We ran r2SCAN meta-GGA on Y3Ga2InN6 (space group C2/m, monoclinic) and found that its average nearest-neighbor distance at the 6-coordinate Ga site is 2.309 Å. We ran r2SCAN meta-GGA on Li2YO6I (space group R-3, rhombohedral) (P = 16 GPa) and found that its ε(0) is 11.3. We ran r2SCAN meta-GGA on AgIn2SbS2 (space group I-4m2, tetragonal) and found that its volumetric mass density is 5.182 g cm⁻³, its mean nearest-neighbour (NN) spacing is 2.595 Å, its unit-cell parameter a is 4.330 Å, its length of lattice vector c is 17.89 Å and its average nearest-neighbor distance at the 4-coordinate Sb site is 2.771 Å. We ran MACE-MPA-0 (machine-learned potential) on BaMgGa3 (space group I-4m2, tetragonal) (remark: without LO-TO splitting) and found that its maximum zone-center phonon frequency (no LO-TO splitting) is 215 cm⁻¹. When AuCu (space group Pm-3m, cubic) is calculated with DFT-LDA, the density of states N(E) averaged over approximately EF ± 0.2 eV is 0.290 states/eV per atom and the average Fermi velocity is 12.41 10⁵ m/s. When Ir5Pt (space group Cmmm, orthorhombic) (+2% equibiaxial strain in (001)) is calculated with HSE06 hybrid DFT (remark: without LO-TO splitting), the maximum zone-center phonon frequency (no LO-TO splitting) is 201 cm⁻¹. We ran r2SCAN meta-GGA on TaCo2P2 (space group P-3m1) and found that its unit-cell parameter a is 3.586 Å, its length of lattice vector c is 5.818 Å, its volumetric mass density is 9.246 g cm⁻³ and its mean nearest-neighbour (NN) spacing is 2.230 Å. When YTi2N3 (space group I4/mmm, tetragonal) (P = 3 GPa) is calculated with HSE06 hybrid DFT (remark: without LO-TO splitting), the maximum zone-center phonon frequency (no LO-TO splitting) is 619 cm⁻¹. When VNi2Al3 (space group P4/mmm) is calculated with HSE06 hybrid DFT (remark: doubtful: it includes the strain energy of another functional's geometry), the ΔHf is -0.58 eV per atom. We ran MACE-MPA-0 (machine-learned potential) on AuGeTaO5 (space group C2/c, monoclinic) (remark: without LO-TO splitting) and found that its maximum zone-center phonon frequency (no LO-TO splitting) is 857 cm⁻¹. We ran HSE06 hybrid DFT on LaCoP (space group I41md, tetragonal) (+0.8% equibiaxial strain in (001)) (remark: without LO-TO splitting) and found that its maximum zone-center phonon frequency (no LO-TO splitting) is 306 cm⁻¹. We ran rMS-RPBEl on Ba2SrAl2MoO9 (space group P-3m1, trigonal) and found that its average volume per atom is 12.3 A^3/atom.